First-principles data

At the r2SCAN level, LiMg₂CoFeS₅ [C2] shows a formation energy of -1.10 eV per atom.

According to r2SCAN+rVV10, AsF₃ [R3m] has a formation energy of -2.26 eV per atom.

At the r2SCAN+U level, Mn₄VO₁₀ [P4₂/mnm] shows a shear modulus of 126 GPa and a Young's modulus of 322 GPa.

According to r2SCAN+rVV10, the (20-1) surface of V5Te4 [C2/m] has a surface energy of 0.41 J/m².